DFT results

At the GGA-PBEsol level, tetragonal MoSiC₂ in P-4m2, no. 115 (ε_biax = +1% in the (001) plane) shows a DOS near EF (about ±0.2 eV) of 0.670 states/eV per atom, a mean carrier speed at the Fermi energy of 3.890 10⁵ m/s, a strain-induced change in total energy of 1.714 meV/atom and an average in-plane normal stress (+ tensile, − compressive) of 2.611 GPa.

At the GGA-PBEsol level, rhombohedral PdCo in R-3m, no. 166 (under 3 GPa) shows a lattice parameter a of 2.631 Å, a unit-cell edge length c of 12.65 Å, a mass density of 10.87 g/cm³ and an average nearest-neighbour interatomic distance of 2.599 Å.

According to GGA-PBE, hexagonal CuRu in P-6m2, no. 187 has a DOS near EF (about ±0.2 eV) of 1.278 states/eV per atom and a mean carrier speed at the Fermi energy of 3.566 10⁵ m/s.

According to DFT-LDA, tetragonal AlScLa₂O₆ in P4/mmm, no. 123 has a formation energy from the elements of -3.69 eV per atom.

According to GW (G0W0@PBE), 2H-SnS2 in P-3m1 (-1.2% biaxial strain in the (0001) plane) has a computed band-gap energy of 2.20 eV. In the lab, unstrained SnS2 (CdI2 type, P-3m1) shows a band gap of 2.21 eV (indirect, optical absorption).

According to EAM (force field), monoclinic Cu₃Ni₂ in C2/m, no. 12 (ε_biax = -3% in the (001) plane) has a strain-induced change in total energy of 15.98 meV/atom and an average in-plane normal stress (+ tensile, − compressive) of -7.731 GPa.

At the r²SCAN level, rhombohedral ZnHgTe₂ in R3m, no. 160 ([1-100], [0001] shear strain component = +4.5%) shows a strain-induced change in total energy of 3.280 meV/atom and a shear stress σs of 0.728 GPa.

According to GGA-PBEsol, trigonal lanthanum yttrium oxide in P3m1, no. 156 (lattice fixed to that of LaScO₃) has an electron band mass of 1.03 m₀.

At the GGA-PBEsol level, trigonal GaInN₂ in P3m1, no. 156 (remark: doubtful: the gap is so narrow that the bands may be inverted) shows a harmonic mean of the directional hole effective masses of 0.126 m₀.

According to PET-OMat-S (machine-learned potential), GeSi3 in C2/m has a cell volume per atom of 21.1 A^3/atom.

According to r²SCAN, Sc2O3 in C2/m (at 4 GPa) has a mass density of 3.868 g/cm³, an average nearest-neighbour interatomic distance of 2.026 Å and a shortest Sc–X distance (X any atom) of 1.994 Å. Experiment gives Sc2O3 (Ia-3) at ambient pressure a density of 3.86 g/cm³ (calculated theoretical (pore-free) density).

According to GGA-PBE, L12 Pd₃La (ε_biax = -1% in the (001) plane) (remark: doubtful) has a DOS near EF (about ±0.2 eV) of 0.251 states/eV per atom.

At the PET-OMat-S (machine-learned potential) level, orthorhombic TiWO₄ in Cmmm, no. 65 (remark: doubtful: it relaxed to a cell whose proportions differ from the given one's by over 8%; without LO-TO splitting) shows an ω_max(Γ) of 737 cm^-1.

At the GGA-PBE level, rhombohedral Co₃RuSi₄ in R3, no. 146 (ε_biax = +3% in the (0001) plane) shows a net spin moment of 0.11 Bohr magnetons per atom.

At the CHGNet 0.3.0 (machine-learned potential) level, alpha-diplatinum silicide (uniaxial strain ε = +1.5% along [001]) shows a lowest ω_opt(Γ) (< 0 if imaginary) of 84.71 cm^-1.

At the r²SCAN level, α-Si3N4 in P31c (+2.4% biaxial strain in the (10-10) plane) shows an electron band mass of 0.40 m₀. As measured, Si3N4 (amorphous) has an electron mass of 0.5 m_e (film, approximate value).

According to WC, orthorhombic SnGe₂S₃ in Immm, no. 71 has a cell volume per atom of 21.2 A^3/atom.

At the PBE+U level, orthorhombic EuAl₂GeSn in Pnma, no. 62 shows a net spin moment of 1.41 Bohr magnetons per atom.

At the PET-OMat-S (machine-learned potential) level, cubic TiZrBa₂O₆ in Fm-3m, no. 225 (ε_biax = -2% in the (001) plane) shows a lowest ω_opt(Γ) (< 0 if imaginary) of -115.8 cm^-1.

At the PET-OMat-S (machine-learned potential) level, cubic SnMn in P2₁3, no. 198 shows a formation energy from the elements of 0.15 eV per atom.

At the rev-vdW-DF2 level, hexagonal SnZnS₂ in P-6m2, no. 187 (under 1 GPa) shows a lattice parameter a of 3.819 Å, a unit-cell edge length c of 16.62 Å, a mass density of 3.925 g/cm³, an average nearest-neighbour interatomic distance of 2.429 Å, a shortest Zn–neighbor distance in the first coordination shell of 2.230 Å and a longest Zn bond length in the first coordination shell of 2.230 Å.

At the HSE06@PBE level, rhombohedral CaBaF₂Cl₂ in R-3m, no. 166 (under 2 GPa) shows a computed band-gap energy of 5.33 eV.

According to GGA-PBE, orthorhombic Co₂CaO₄ in Cmcm, no. 63 (remark: doubtful: it includes the strain energy of another functional's geometry) has a formation energy from the elements of -1.43 eV per atom.

At the r²SCAN+rVV10 level, rhombohedral SnGeO₃ in R32, no. 155 shows an electron band mass of 0.25 m₀.